## PrRuSi (P4/nmm), face: (0 0 1)
r²SCAN results
Wulff-averaged surface energy: 0.99 J/m2
area fraction of the dominant facet family in the Wulff shape: 53 %
flatness of the minimum-surface-energy crystal shape: 2.78
elongation of the Wulff polyhedron: 1
sphericity of the Wulff shape: 0.79
E_f of a 5 nm nanoparticle: -0.618 eV atom⁻¹

## Li₂TiTaAl₄ (P4/mmm), face: (0 0 1)
r²SCAN results
Wulff-averaged surface energy: 1.36 J/m2
area fraction of the dominant facet family in the Wulff shape: 24 %
flatness of the minimum-surface-energy crystal shape: 1.42
elongation of the Wulff polyhedron: 1
sphericity of the Wulff shape: 0.92
E_f of a 5 nm nanoparticle: -0.095 eV atom⁻¹

## CsTa₁₆Si₄Te₁₆ (P422)
r²SCAN+rVV10 results
Wulff-averaged surface energy: 0.18 J/m2
area fraction of the dominant facet family in the Wulff shape: 83 %
flatness of the minimum-surface-energy crystal shape: 1
elongation of the Wulff polyhedron: 9.14
sphericity of the Wulff shape: 0.58
E_f of a 5 nm nanoparticle: -0.543 eV atom⁻¹

## Cs3Zn2InBi3 (Pmmn)
r²SCAN+rVV10 results
Wulff-averaged surface energy: 0.25 J/m2
area fraction of the dominant facet family in the Wulff shape: 50 %
flatness of the minimum-surface-energy crystal shape: 1.95
elongation of the Wulff polyhedron: 1.06
sphericity of the Wulff shape: 0.82
E_f of a 5 nm nanoparticle: -0.294 eV atom⁻¹

## defect chalcopyrite ZnIn₂Te₄
r²SCAN+rVV10 results
Wulff-averaged surface energy: 0.50 J/m2
area fraction of the dominant facet family in the Wulff shape: 45 %
flatness of the minimum-surface-energy crystal shape: 1
elongation of the Wulff polyhedron: 1.07
sphericity of the Wulff shape: 0.95
E_f of a 5 nm nanoparticle: -0.340 eV atom⁻¹

## Ba₄Ta₆O₁₃ (I4/mmm)
r²SCAN results
Wulff-averaged surface energy: 0.76 J/m2
area fraction of the dominant facet family in the Wulff shape: 61 %
flatness of the minimum-surface-energy crystal shape: 3.07
elongation of the Wulff polyhedron: 1
sphericity of the Wulff shape: 0.72
E_f of a 5 nm nanoparticle: -2.785 eV atom⁻¹

## cuprite Cu₂O
r²SCAN results
remark: with most of the surface rearranged
Wulff-averaged surface energy: 0.86 J/m2
flatness of the minimum-surface-energy crystal shape: 1
elongation of the Wulff polyhedron: 1
sphericity of the Wulff shape: 0.92
E_f of a 5 nm nanoparticle: -0.398 eV atom⁻¹

## ThRu₃ (Cmcm)
r²SCAN results
Wulff-averaged surface energy: 1.41 J/m2
area fraction of the dominant facet family in the Wulff shape: 49 %
flatness of the minimum-surface-energy crystal shape: 2.36
elongation of the Wulff polyhedron: 1.01
sphericity of the Wulff shape: 0.83
E_f of a 5 nm nanoparticle: 0.094 eV atom⁻¹

## Zr₅In₄ (P4/mmm)
r²SCAN results
Wulff-averaged surface energy: 1.36 J/m2
area fraction of the dominant facet family in the Wulff shape: 55 %
flatness of the minimum-surface-energy crystal shape: 1
elongation of the Wulff polyhedron: 1.19
sphericity of the Wulff shape: 0.92
E_f of a 5 nm nanoparticle: -0.141 eV atom⁻¹

## Ac2CuO4 (I4/mmm)
r²SCAN results
Wulff-averaged surface energy: 0.79 J/m2
flatness of the minimum-surface-energy crystal shape: 1.26
elongation of the Wulff polyhedron: 1
sphericity of the Wulff shape: 0.88
E_f of a 5 nm nanoparticle: -2.688 eV atom⁻¹

## Nb₂WRe₅N₁₂ (Amm2)
r²SCAN results
Wulff-averaged surface energy: 1.71 J/m2
flatness of the minimum-surface-energy crystal shape: 1.01
elongation of the Wulff polyhedron: 1.06
sphericity of the Wulff shape: 0.95
E_f of a 5 nm nanoparticle: -0.228 eV atom⁻¹

## Cu₁₅Sn₁₆Br (R-3m)
r²SCAN+rVV10 results
remark: with most of the surface rearranged
Wulff-averaged surface energy: 0.50 J/m2
area fraction of the dominant facet family in the Wulff shape: 67 %
flatness of the minimum-surface-energy crystal shape: 3.58
elongation of the Wulff polyhedron: 1
sphericity of the Wulff shape: 0.69
E_f of a 5 nm nanoparticle: 0.091 eV atom⁻¹